Formula; System; Theory; Force pulling the Fe atom back toward the surface at 137.11 fs [eV/Å]; Force pulling the Fe atom back toward the surface at 170.74 fs [eV/Å]
bare Fe(100) surface; recoil ejection of Fe from the surface, kick along the outward normal to the Fe atom, which has 9 Fe-Fe bonds to the surface and is outermost, 0.65 nm² cell at 0 K, one trajectory after a recoil of 5.865 eV; r²SCAN molecular dynamics; 0.34; 0.24